First-principles data

Compound; Space group; System; Functional; Remark; Work function Φ [eV]
AlRu; -; (110) film, about 8 Å thick, with gallium in place of the outermost aluminum; LDA; -; 5.0
(100) VMnP surface; P4/nmm; 8.7 Å thick film; PBEsol; doubtful; 4.4
(010) Cu₂Al₅ surface; P1̄; 17.0 Å thick film; LDA; -; 4.4
(100) Cr₃Fe₄ surface; C2/m; 12.4 Å thick film; PBEsol; doubtful; 3.8